Computed values

| compound | case | theory | remark | electron barrier Φ_e at the interface with negative bound polarization charge [eV] | electron Schottky barrier height with polarization pointing toward the interface [eV] | Φ_p (P pointing away from the interface) [eV] | p-type SBH (polarization into the interface) [eV] |
|---|---|---|---|---|---|---|---|
| zero-bias junction of FE Hf0.5Zr0.5O2(001) (Pca2_1) with Ti-terminated TiN(111) on both sides | 8 cation planes thick, ordered alloy, rock-salt TiN strained to fit the film, abrupt single-domain model, polarization counted from cubic fluorite, with V in place of all the outermost cations and 1/2 O added for each outermost cation at its top interface, polarized toward the top interface | LDA on r²SCAN+rVV10 geometries | the same calculation in HSE06 missed its lab check; sensitive to spin | 0.83 | 1.64 | 3.18 | 2.37 |